Computed values

LiCu2BiS4 (space group #121), +0.75% isotropic strain within the (001) plane by r²SCAN → out-of-plane strain ε⊥ for the (001) orientation -0.957 %
ordered GeS0.8Se0.2 (space group #139) by PET-OMAD-S (machine-learned potential) (remark: without LO-TO splitting) → highest Γ-point phonon frequency 232 1/cm